First-principles data

The (010) face of orthorhombic MnAl₂ [Fddd] (3.9 Å thin film) was studied in GGA-PBEsol, where its average distance from each atom to its closest neighbor equals 2.475 Å, its distance between the top and bottom atomic planes of the slab equals 3.363 Å and its minimum interatomic distance equals 2.475 Å.